Simulation summary

[r²SCAN ΔSCF on r²SCAN+rVV10 geometries] aminated m-HfO2(001) (3.8 μ-NH2 nm⁻², 3.8 μ-OH nm⁻²), C atom (bonded to O and 2 C, and to N of the surface) of intact adsorbed hexafluoroacetylacetone (enol), coverage = 0.95/nm2 (remark: not checked against measurements; the surface is metastable, as it has a lower form; at best metastable, as a reacted form is lower; a bond of the surface opens): ΔEB(C 1s) vs. C bonded to O and 2 C in Hhfac(g) (heavy-neighbor distances 1.23, 1.43 and 1.54 Å) = -2.08 eV, initial-state part of the C 1s shift (relative to C bonded to O and 2 C in gaseous Hhfac, 1.23, 1.43 and 1.54 Å from its heavy neighbours) = -0.92 eV, final-state (screening) part of the C 1s shift (relative to C bonded to O and 2 C in gaseous Hhfac, 1.23, 1.43 and 1.54 Å from its heavy neighbours) = -1.16 eV